Simulation summary

## rock-salt LiCl, -1.6% uniaxial strain parallel to [001]
PBEsol results
energy relative to the unstrained cell: 0.841 meV/atom
uniaxial stress, positive in tension: -0.946 GPa